Simulation summary

1. orthorhombic B2Rh2Sr (space group Fddd): DFT (r2SCAN) EPC constant λ 0.203, electronic mean free path at T = 300 K 11.68 nm
2. Cu3Ni (space group Pmm2), on the lattice of Cu3Al: DFT (r2SCAN) EPC constant λ 0.130, electronic mean free path at T = 300 K 21.42 nm
3. Ta3Ru (space group Fm-3m), on the lattice of Ta3Nb: DFT (r2SCAN) EPC constant λ 0.323, electronic mean free path at T = 300 K 8.848 nm
4. orthorhombic AlTiW (space group Cmcm): DFT (r2SCAN) EPC constant λ 0.565, electronic mean free path at T = 300 K 4.399 nm
5. Zr2CuB2 (space group Cmmm): DFT (r2SCAN) EPC constant λ 0.457, electronic mean free path at T = 300 K 5.671 nm
6. orthorhombic AuPt3 (space group Pmmm), with the lattice vectors of RhPt3: DFT (PBEsol) EPC constant λ 0.312, electronic mean free path at T = 300 K 9.253 nm
7. cubic AsBa2 (space group Fm-3m): DFT (r2SCAN) (remark: doubtful: two programs disagree under PBEsol) EPC constant λ 0.316
8. MgTi2Ir (space group Fm-3m): DFT (r2SCAN) EPC constant λ 0.687, electronic mean free path at T = 300 K 1.679 nm
9. orthorhombic CSiTi2 (space group Pmc21): DFT (PBEsol) (remark: doubtful) EPC constant λ 0.135, electronic mean free path at T = 300 K 13.29 nm
10. HfTa2NbC4 (space group Pmm2), on the lattice of HfTa2VC4: DFT (r2SCAN) EPC constant λ 0.726, electronic mean free path at T = 300 K 4.853 nm
11. monoclinic C4HfNbTi2 (space group P2/m): DFT (r2SCAN) EPC constant λ 0.429, electronic mean free path at T = 300 K 8.269 nm
12. monoclinic Al5Ti (space group Cm): DFT (r2SCAN) EPC constant λ 0.368, electronic mean free path at T = 300 K 10.25 nm
13. orthorhombic LaSi2Sr (space group Pmc21): DFT (r2SCAN) EPC constant λ 0.628, electronic mean free path at T = 300 K 2.011 nm
14. B1 hafnium monocarbide: DFT (r2SCAN) EPC constant λ 0.194, electronic mean free path at T = 300 K 23.61 nm
15. TaGeSi (space group Fdd2): DFT (r2SCAN) EPC constant λ 0.377, electronic mean free path at T = 300 K 8.283 nm
16. Hf2RuRh (space group Fm-3m), on the lattice of Ti2RuRh: DFT (PBEsol) EPC constant λ 0.442, electronic mean free path at T = 300 K 6.762 nm
17. hexagonal B2InSeZr4 (space group P-6m2): DFT (r2SCAN) (remark: doubtful) EPC constant λ 0.703
18. tetragonal CuRu2 (space group I4/mmm): DFT (PBEsol) (remark: doubtful) EPC constant λ 0.279
19. monoclinic TiW3 (space group P2/m): DFT (PBEsol) EPC constant λ 0.419, electronic mean free path at T = 300 K 7.575 nm
20. LaLuNiCu (space group Amm2): DFT (r2SCAN) EPC constant λ 0.617, electronic mean free path at T = 300 K 3.337 nm
21. tetragonal AuIn3Ti4 (space group P4/mmm): DFT (r2SCAN) (remark: doubtful: the k-mesh, or the interpolation on it, may be too coarse) EPC constant λ 0.450
22. monoclinic CNNb2Ru2 (space group Pm), with the lattice vectors of Mo2Ru2CN: DFT (PBEsol) EPC constant λ 0.737, electronic mean free path at T = 300 K 2.394 nm
23. TiVGe2Si2 (space group C2): DFT (PBEsol) EPC constant λ 0.194, electronic mean free path at T = 300 K 13.32 nm
24. orthorhombic N4V3W (space group Pmm2), with the lattice vectors of WMo3N4: DFT (r2SCAN) EPC constant λ 0.248, electronic mean free path at T = 300 K 7.190 nm